At the HSE level, the (10-10) surface of BaCu2Al in R-3m (3.7 Å film) shows a work function of 3.45 eV. According to optB88-vdW, a sheet of NbPtS2Se2 in Pm (5 layers) (remark: doubtful) has a work function of 5.15 eV. At the HSE level, a (100) slab of Hf4Se (about 8 Å thick, with Zr for the outermost Hf) shows a work function of 3.19 eV. According to HSE, a (001) slab of CaInF6 (about 13 Å thick) has a work function of 11.04 eV. According to vdW-DF-cx, a ZrCoSi(100) slab in Pnma, no. 62 (16.0 Å film) has a work function of 4.50 eV. At the WC level, a CuIn5(100) slab in I4/mcm, no. 140 (7.0 Å film) shows a work function of 3.90 eV. At the GGA-PBEsol level, a MgGaAs(001) slab in C2, no. 5 (15.0 Å film) (remark: doubtful: the cell's symmetry or starting geometry may have kept it from a lower structure) shows a work function of 3.41 eV. According to HSE, a SrAuZn3(100) slab in I4mm, no. 107 (6.4 Å film) has a work function of 3.26 eV. At the GGA-PBEsol level, a (110) slab of CrMnAl2 (about 10 Å thick, with In for the outermost Al) shows a work function of 3.94 eV. At the optB88-vdW level, a Pd2Au2Ag3(110) slab in C2/m, no. 12 (7.3 Å film) shows a work function of 5.21 eV. At the r2SCAN+D3(BJ) level, a sheet of W2ReS6 in Cm (1 layer) shows a work function of 3.96 eV. According to vdW-DF-C09, a Co4Pt4Ni(110) slab in I4/mmm, no. 139 (11.2 Å film) has a work function of 5.07 eV. According to HSE, a (001) film of MoCoNi2 (about 8 Å thick ({0001} on the underlying hexagonal axes), with Ag for the outermost Co) has a work function of 4.77 eV. According to HSE, the (100) surface of Ba2In3Bi2 in C2/m (11.5 Å film) has a work function of 3.30 eV. According to GGA-PBEsol, an Au2ZnGa2(0001) slab in P-3m1, no. 164 (5.3 Å film) (remark: doubtful) has a work function of 4.44 eV. At the DFT-LDA level, the (11-20) surface of YHfP2 in R-3m (5.7 Å film) shows a work function of 4.05 eV.